First-principles data

Compound  Functional  Remark  Result
BiTaO4 (010) grown on MoSe2 (0001)  r²SCAN+rVV10  -  ideal work of separation 0.266 J/m²; shortest interatomic distance across the interface 3.48 angstrom; interface dipole (ID) -0.0719 eV
Fe3Si (100) grown on AlInN2 (100) [wurtzite (11-20)]  r²SCAN+rVV10  this method failed a lab check: work of separation  ideal work of separation 2.77 J/m²
NdCd (110) grown on PtS (101)  r²SCAN+rVV10  this method failed a lab check: work of separation  ideal work of separation 2.58 J/m²
Pnnm FeAs2(010) on F-43m GaAs(110)  r²SCAN+rVV10  -  ideal work of separation 0.817 J/m²; shortest interatomic distance across the interface 2.43 angstrom; interface dipole (ID) 0.496 eV